Computed values

r²SCAN predicts that Fe3Co4Ga (P4/mmm) has a density of 8.56 g cm⁻³, an E_hull (compound itself excluded from the hull) of 0 meV/atom, an atomization energy per atom of 4.71 eV atom⁻¹ and a density of states at the Fermi energy of 0.17 per eV per atom.